First-principles data

Compound & Space group & Case & Method & Remark & Result \\
\hline
ScI$_3$ (scandium triiodide) & R-3 & self-trapped hole (STH) & r2SCAN+rVV10 & - & trapping energy E$_{trap}$ 0.03 eV; E$_t$ − E$_v$ 0.62 eV; energy cost of the lattice distortion 0.59 eV \\
Mo2As3 & C2/m & (20-1) surface, ending in half a plane of As over As and Mo & r2SCAN & - & surface energy averaged over both terminations 1.49 J/m²; half the trace of the mean surface stress tensor (tensile positive) 1.9 N/m \\
m-zirconium oxide & - & fluorine–vacancy defect pair (F$_\text{O}$–V$_\text{Zr}$) & r2SCAN & F_O–v_Zr can rearrange into a lower defect & metastable ε(2-/-) − E$_v$ 1.12 eV; metastable ε(3-/2-) − E$_v$ 0.91 eV \\
BaZrN$_2$ & P4/nmm & zirconium interstitial (Zr$_\text{i}$) & r2SCAN with HSE06 band edges & further charges may be stable & ε(3+/4+) − E$_v$ 1.99 eV; E$_c$ − ε(3+/4+) 0.08 eV; ε(2+/3+) − E$_v$ 2.02 eV; E$_c$ − ε(2+/3+) 0.05 eV; ε(+/2+) − E$_v$ 2.05 eV; E$_c$ − ε(+/2+) 0.02 eV \\